Computed values

SnCr2K2S6 [C2/m]
functional: DFT (r2SCAN)
average partial charge on potassium by Bader partitioning: 0.82 e
average partial charge on chromium by Bader partitioning: 1.43 e
average partial charge on tin by Bader partitioning: 1.70 e
average partial charge on sulfur by Bader partitioning: -1.04 e

Tl2C2O4 [P2_1/c]
functional: DFT (r2SCAN)
average partial charge on thallium by Bader partitioning: 0.80 e
average partial charge on carbon by Bader partitioning: 1.73 e
average partial charge on oxygen by Bader partitioning: -1.27 e

Y2TlK3O6 [C2/m]
functional: DFT (r2SCAN)
average partial charge on potassium by Bader partitioning: 0.81 e
average partial charge on thallium by Bader partitioning: 1.44 e
average partial charge on yttrium by Bader partitioning: 2.19 e
average partial charge on oxygen by Bader partitioning: -1.38 e

Ga3Pd2Sr [P6/mmm]
functional: DFT (r2SCAN)
average partial charge on strontium by Bader partitioning: 1.36 e
average partial charge on palladium by Bader partitioning: -0.72 e
average partial charge on gallium by Bader partitioning: 0.02 e

C11H11NO3S [P-1]
functional: r2SCAN+rVV10
average partial charge on carbon by Bader partitioning: 0.33 e
average partial charge on hydrogen by Bader partitioning: 0.11 e
average partial charge on oxygen by Bader partitioning: -1.24 e
average partial charge on nitrogen by Bader partitioning: -1.31 e
average partial charge on sulfur by Bader partitioning: 0.17 e

Al3GaAu2 [P-4m2]
functional: DFT (r2SCAN)
average partial charge on gold by Bader partitioning: -3.05 e
average partial charge on gallium by Bader partitioning: 0.46 e
average partial charge on aluminum by Bader partitioning: 1.88 e

Al4Au4Sr3 [I-43m]
functional: DFT (r2SCAN)
average partial charge on strontium by Bader partitioning: 1.40 e
average partial charge on gold by Bader partitioning: -2.57 e
average partial charge on aluminum by Bader partitioning: 1.52 e

PdMg2Si [P6_3/mmc]
functional: DFT (r2SCAN)
average partial charge on magnesium by Bader partitioning: 1.54 e
average partial charge on palladium by Bader partitioning: -2.46 e
average partial charge on silicon by Bader partitioning: -0.62 e

SbH4PO4F6 [C2/c]
functional: r2SCAN+rVV10
average partial charge on antimony by Bader partitioning: 3.41 e
average partial charge on hydrogen by Bader partitioning: 0.68 e
average partial charge on phosphorus by Bader partitioning: 3.90 e
average partial charge on oxygen by Bader partitioning: -1.43 e
average partial charge on fluorine by Bader partitioning: -0.72 e

Ir3Ni [Imm2]
functional: DFT (r2SCAN)
average partial charge on nickel by Bader partitioning: 0.41 e
average partial charge on iridium by Bader partitioning: -0.14 e

ScAgCs2I6 [Fm-3m]
functional: r2SCAN+rVV10
average partial charge on cesium by Bader partitioning: 0.85 e
average partial charge on silver by Bader partitioning: 0.45 e
average partial charge on scandium by Bader partitioning: 1.79 e
average partial charge on iodine by Bader partitioning: -0.66 e

La4Ni4Bi3Sb5 [P-4m2]
functional: r2SCAN+rVV10
average partial charge on lanthanum by Bader partitioning: 1.50 e
average partial charge on nickel by Bader partitioning: -0.34 e
average partial charge on bismuth by Bader partitioning: -0.47 e
average partial charge on antimony by Bader partitioning: -0.64 e

WCa2SrO6 [R3]
functional: DFT (r2SCAN)
average partial charge on strontium by Bader partitioning: 1.61 e
average partial charge on calcium by Bader partitioning: 1.59 e
average partial charge on tungsten by Bader partitioning: 3.14 e
average partial charge on oxygen by Bader partitioning: -1.32 e

ZnTi2Zr2 [C2/c]
functional: DFT (r2SCAN)
average partial charge on zirconium by Bader partitioning: 0.33 e
average partial charge on titanium by Bader partitioning: 0.38 e
average partial charge on zinc by Bader partitioning: -1.41 e

MgRh2Ge2 [I4/mmm]
functional: DFT (r2SCAN)
average partial charge on magnesium by Bader partitioning: 1.64 e
average partial charge on rhodium by Bader partitioning: -0.74 e
average partial charge on germanium by Bader partitioning: -0.08 e

C18H15N3O [P2_1]
functional: r2SCAN+rVV10
average partial charge on carbon by Bader partitioning: 0.09 e
average partial charge on hydrogen by Bader partitioning: 0.07 e
average partial charge on oxygen by Bader partitioning: -1.16 e
average partial charge on nitrogen by Bader partitioning: -0.53 e

WMo2Cr [P4/mmm]
functional: DFT (r2SCAN)
average partial charge on tungsten by Bader partitioning: -0.13 e
average partial charge on molybdenum by Bader partitioning: -0.05 e
average partial charge on chromium by Bader partitioning: 0.24 e

RuBi2Ba3O9 [P-1]
functional: DFT (r2SCAN)
average partial charge on barium by Bader partitioning: 1.60 e
average partial charge on bismuth by Bader partitioning: 2.13 e
average partial charge on ruthenium by Bader partitioning: 2.09 e
average partial charge on oxygen by Bader partitioning: -1.24 e

K4BeAs2 [R-3m]
functional: r2SCAN+rVV10
average partial charge on potassium by Bader partitioning: 0.75 e
average partial charge on beryllium by Bader partitioning: 1.45 e
average partial charge on arsenic by Bader partitioning: -2.22 e

V6FeCo [P4/mmm]
functional: DFT (r2SCAN)
average partial charge on vanadium by Bader partitioning: 0.42 e
average partial charge on iron by Bader partitioning: -1.18 e
average partial charge on cobalt by Bader partitioning: -1.34 e

Pt4PdV5 [P4/mmm]
functional: DFT (r2SCAN)
average partial charge on vanadium by Bader partitioning: 1.08 e
average partial charge on palladium by Bader partitioning: -0.94 e
average partial charge on platinum by Bader partitioning: -1.12 e

Cr2Ba3O8 [C2]
functional: r2SCAN+U
average partial charge on barium by Bader partitioning: 1.64 e
average partial charge on chromium by Bader partitioning: 2.07 e
average partial charge on oxygen by Bader partitioning: -1.13 e

Al2NiYb [Cmcm]
functional: DFT (r2SCAN)
average partial charge on ytterbium by Bader partitioning: 1.34 e
average partial charge on nickel by Bader partitioning: -3.01 e
average partial charge on aluminum by Bader partitioning: 0.84 e

Sr2CaTaO6 [C2/m]
functional: DFT (r2SCAN)
average partial charge on strontium by Bader partitioning: 1.63 e
average partial charge on calcium by Bader partitioning: 1.57 e
average partial charge on tantalum by Bader partitioning: 3.00 e
average partial charge on oxygen by Bader partitioning: -1.31 e

Zr5O2N [C2/c]
functional: DFT (r2SCAN)
average partial charge on zirconium by Bader partitioning: 0.98 e
average partial charge on oxygen by Bader partitioning: -1.48 e
average partial charge on nitrogen by Bader partitioning: -1.93 e

AuSCl5 [P21/c]
functional: r2SCAN+rVV10
average partial charge on gold by Bader partitioning: 0.76 e
average partial charge on sulfur by Bader partitioning: 0.63 e
average partial charge on chlorine by Bader partitioning: -0.28 e

Sc2Ba3O6 [I4/mmm]
functional: DFT (r2SCAN)
average partial charge on barium by Bader partitioning: 1.53 e
average partial charge on scandium by Bader partitioning: 1.99 e
average partial charge on oxygen by Bader partitioning: -1.43 e

Sm3SbO7 [Cmcm]
functional: DFT (r2SCAN)
average partial charge on samarium by Bader partitioning: 2.22 e
average partial charge on antimony by Bader partitioning: 3.06 e
average partial charge on oxygen by Bader partitioning: -1.39 e

Ca5Ag2Bi5 [C2/m]
functional: r2SCAN+rVV10
average partial charge on calcium by Bader partitioning: 1.39 e
average partial charge on silver by Bader partitioning: -0.48 e
average partial charge on bismuth by Bader partitioning: -1.20 e

Bi2AlZr3Hf3 [P-62m]
functional: DFT (r2SCAN)
average partial charge on hafnium by Bader partitioning: 0.68 e
average partial charge on zirconium by Bader partitioning: 0.99 e
average partial charge on aluminum by Bader partitioning: -1.58 e
average partial charge on bismuth by Bader partitioning: -1.72 e

PbTeO3 [C2/c]
functional: DFT (r2SCAN)
average partial charge on lead by Bader partitioning: 1.44 e
average partial charge on tellurium by Bader partitioning: 2.29 e
average partial charge on oxygen by Bader partitioning: -1.24 e

Bi6ZnO8(SO4)2 [C2]
functional: DFT (r2SCAN)
average partial charge on bismuth by Bader partitioning: 1.98 e
average partial charge on zinc by Bader partitioning: 1.39 e
average partial charge on sulfur by Bader partitioning: 4.05 e
average partial charge on oxygen by Bader partitioning: -1.34 e